DFT results

| formula | space group | theory | shear modulus [GPa] | Young's modulus [GPa] |
|---|---|---|---|---|
| ScMn₄P₂ | P4₂/mnm | r²SCAN | 79 | 187 |